DFT results

Within r2SCAN ΔSCF on r2SCAN+rVV10 geometries, a surface Hf atom (bonded to 6 O, and to O of the adsorbate; 1.1 Å below the adsorbate-free surface's top heavy atom) beside the adsorbed product of the step O-H* + Ti(OiPr)4 → O-Ti(OiPr)3* + iPrOH on hydroxylated monoclinic HfO2(001), with 7.6 bridging OH per nm² (coverage 0.95 per nm²) (remark: its lab check passed, but had no case like this; its calibration, in a metal, may not carry over; the product may have lower forms; less sure for a transition metal in a compound) is found to have a core-level Hf 4f7/2 binding energy (from the vacuum level of the adsorbate-free surface, calibrated to one measured line) of 21.26 eV.